| Crystal | Case | Method | Remark | Activation energy from the adsorbed state [eV] | ETS relative to the separated reactants [eV] | Reverse barrier height measured from the adsorbed product state [eV] |
|---|---|---|---|---|---|---|
| amorphous SiO2 with a surface OH density of 4.1 nm⁻² | reaction (O)2GaMe* + H2O → (O)2Ga(OH)* + CH4 (co-reactant's ligand exchange; following O-H* + GaMe3 → O-GaMe2* + CH4 and then O-H* + O-GaMe2* → (O)2GaMe* + CH4; the grafted Ga is bonded to two O of the surface), A_cell = 1.45 nm² | HSE06-D3(BJ)//r²SCAN+rVV10 | r2SCAN+rVV10 missed its lab check on barriers; one patch of a glass that a learned potential made | 1.76 | 0.76 | 1.39 |